{"formula": "diamond cubic Si", "case": "O(i)-B(Si), minimum-energy configuration at every charge state", "xc": "HSE", "lowest eigenvalue of the elastic dipole tensor in charge state -1, with the Fermi level at the VBM (positive for lattice expansion) [eV]": -9.2, "middle eigenvalue of the elastic dipole tensor, charge state -1, E_F at the valence band maximum (positive for lattice expansion) [eV]": -8.5, "P_1 in the -1 charge state for E_F = E_v (elastic dipole principal values ordered P_1 ≥ P_2 ≥ P_3, positive for dilatation of the crystal) [eV]": 6.4}